First-principles data

ordered PbHf₀.₅Ti₀.₅O₃ [P1̄], O-site N (site 6 of 6), 1 in 24 | HSE06 | lattice parameter a 3.907 angstrom | unit-cell edge length b 9.169 angstrom | cell parameter along the c axis 9.458 angstrom | mean dopant-site bond length (CN = 2) 2.198 angstrom | ΔV/V (per-atom volumes) 1.223 %
Al₂In₂Sc₃N₇ [R3̄m], In-site Zn, 25% Zn | r2SCAN | lattice parameter a 3.117 angstrom | cell parameter along the c axis 53.45 angstrom | mean dopant-site bond length (CN = 6) 2.215 angstrom | ΔV/V (per-atom volumes) -1.595 %
Al₂In₅P₇ [P1], In-site Ge (site 2 of 5), 1 in 10 | r2SCAN | lattice parameter a 4.082 angstrom | unit-cell edge length b 7.066 angstrom | cell parameter along the c axis 12.20 angstrom | mean dopant-site bond length (CN = 4) 2.434 angstrom | ΔV/V (per-atom volumes) -0.703 %
Ba6IrPt2 [R-3], Y substituting for Ba, 1 in 24 | r2SCAN | lattice parameter a 7.812 angstrom | cell parameter along the c axis 22.30 angstrom | mean dopant-site bond length (CN = 3) 2.760 angstrom | ΔV/V (per-atom volumes) -1.691 %
BaScAuTe3 [Cmcm] | PBEsol | lattice parameter a 4.332 angstrom | unit-cell edge length b 14.60 angstrom | cell parameter along the c axis 11.04 angstrom | ρ_calc 7.254 g cm⁻³ | ⟨d_NN⟩ 2.887 angstrom | average distance from Sc to its 6 nearest neighbors 2.976 angstrom
W₂V₂CN₃ [Fmm2] | r2SCAN | lattice parameter a 5.486 angstrom | unit-cell edge length b 5.655 angstrom | cell parameter along the c axis 9.744 angstrom
GaBN2 [P3m1] | PBEsol | lattice parameter a 2.873 angstrom | cell parameter along the c axis 4.784 angstrom | ρ_calc 5.269 g cm⁻³ | ⟨d_NN⟩ 1.651 angstrom | average distance from Ga to its 4 nearest neighbors 1.873 angstrom
Cs₄AsI [R3̄m] | r2SCAN | lattice parameter a 6.381 angstrom | cell parameter along the c axis 30.10 angstrom
AlFe₃ [I4/mmm] | PBEsol | lattice parameter a 3.990 angstrom | cell parameter along the c axis 11.39 angstrom | ρ_calc 7.124 g cm⁻³ | ⟨d_NN⟩ 2.446 angstrom | minimum distance between any two atoms 2.441 angstrom; vs measured: AlFe3 (DO_3, Fm-3m): density 6750 kg/m³
Nb5Si3 [P63/mcm], W substituting for Si, 8.33% W | r2SCAN | lattice parameter a 7.560 angstrom | cell parameter along the c axis 5.272 angstrom | mean dopant-site bond length (CN = 11) 2.788 angstrom | ΔV/V (per-atom volumes) 1.220 %
SrMg2Pd [Cmcm], Ca substituting for Sr, 1 in 8 | r2SCAN (remark: doubtful: the k-mesh, or the interpolation on it, may be too coarse) | lattice parameter a 4.353 angstrom | unit-cell edge length b 11.26 angstrom | cell parameter along the c axis 8.186 angstrom
CaY3Pt8 [P3m1] | r2SCAN | lattice parameter a 5.421 angstrom | cell parameter along the c axis 8.826 angstrom
InRuMg₂ [P6₃/mmc], In-site Cd, 1 in 8 | r2SCAN | lattice parameter a 4.621 angstrom | cell parameter along the c axis 8.335 angstrom | mean dopant-site bond length (CN = 3) 2.695 angstrom | ΔV/V (per-atom volumes) -0.163 %
Ge2Si5 [C2/m], Al substituting for Si (site 3 of 5), 1 in 30 | r2SCAN | lattice parameter a 17.01 angstrom | unit-cell edge length b 3.897 angstrom | cell parameter along the c axis 9.549 angstrom | mean dopant-site bond length (CN = 4) 2.432 angstrom | ΔV/V (per-atom volumes) 0.611 %
AlSeI [C2/m], I-site S, 1 in 12 | r2SCAN+D3(BJ) | lattice parameter a 14.96 angstrom | unit-cell edge length b 3.830 angstrom | cell parameter along the c axis 7.219 angstrom | mean dopant–nearest-neighbour distance 2.176 angstrom | ΔV/V (per-atom volumes) -2.197 %
CoIr₄ [R3̄m] | PBEsol | lattice parameter a 2.683 angstrom | cell parameter along the c axis 32.33 angstrom | ρ_calc 20.46 g cm⁻³ | ⟨d_NN⟩ 2.613 angstrom | minimum distance between any two atoms 2.567 angstrom